Crystal, Symmetry, Case, Functional, Remark, Result
NbMo2Se2Te4, "P3m1, no. 156", (0001) in-plane biaxial strain of -4.5%, rVV10, without LO-TO splitting, highest optical phonon frequency at Γ 299 cm⁻¹
BeHgS2, "P-4m2, no. 115", -, PET-MAD-S 1.6+D3(BJ) (machine-learned potential), -, volume 19 Å^3/atom
NbSe2, "P6_3/mmc, no. 194", -, r2SCAN+D3(BJ), -, lowest zone-center optical phonon frequency (negative if imaginary) 19.89 cm⁻¹
Ti3C, "R-3c, no. 167", -, GFN1-xTB (tight binding), without LO-TO splitting, highest optical phonon frequency at Γ 466 cm⁻¹
ZnHgSSe, Cc, -, MACE-MPA-0 (machine-learned potential), -, polycrystalline transverse sound velocity 1.763 km s⁻¹; elastic-constant Debye temperature T_D 201.1 K
TiMnSn2O8, "Immm, no. 71", -, r2SCAN+rVV10, -, magnetization M 0.2 μ_B/atom
Zn2Hg2SSeTe2, Fmm2, -, DFT-LDA, -, volume 27 Å^3/atom
In5P2As2Sb, "Cm, no. 8", under uniaxial strain of -0.8% in the [100] direction, r2SCAN+D3(BJ)-ATM, -, volume 28 Å^3/atom
ScGe, Cmcm, +4.5% shear strain between [001] and [100], WC, -, density of electronic states g(E) within roughly 0.2 eV on either side of the Fermi level 0.521 states/eV per atom; average v_F 4.318 10⁵ m/s
Na2CN2, "C2/m, no. 12", -, PET-MAD-S 1.6 (machine-learned potential), -, ΔE_f -0.6 eV/atom
SrCaNBr, "R-3m, no. 166", -, WC, doubtful, CBM effective mass 0.58 m_e
PbSnO3, "R3m, no. 160", -, DFT (PBEsol), without LO-TO splitting, highest optical phonon frequency at Γ 638 cm⁻¹
W2CoIr3, R-3m, -, SevenNet-0 (machine-learned potential), not the ground state, volume 15 Å^3/atom
LaPtGe2Si, I4mm, -, r2SCAN+SOC, -, volume 20 Å^3/atom
ordered Ag2Te0.25Se0.75, "P1, no. 1", -, DFT (PBEsol), -, bulk modulus B_0 68 GPa
pyrite FeS2, Pa-3, at 15 GPa, mTASK, -, theoretical min. direct gap 1.195 eV